Computed values

Formula  Space group  Functional  Modulus of rigidity (G) [GPa]  E-modulus [GPa]  Negative ratio of transverse to axial strain  Volumetric mass density [g/cc]  Bulk modulus [GPa]  Universal anisotropy factor A_U
tetragonal ThOs2Ge2  I4/mmm, No. 139  DFT-r2SCAN  84.0  218  0.30  13.7  178  0.09